DFT results

An ordered monolayer of the carboxylic acid C13H23F3O2 (R-COOH → RCOO* + ½ H2, R = 12,12,12-trifluorododecyl) on adsorbate-free Ta(110) surface (1-molecule cell, 3.26 molecules/nm²) was studied in rev-vdW-DF2 (remark: a carboxylate has bent over, and binds through its carbon too), where its gauche defect count of the molecular tails equals 0 per cell, its number of adsorbate–surface bonds averaged over the molecules equals 7 per molecule, its average O(molecule)–Ta(surface) bond distance equals 2.14 Å and its average C(molecule)–Ta(surface) bond distance equals 2.60 Å.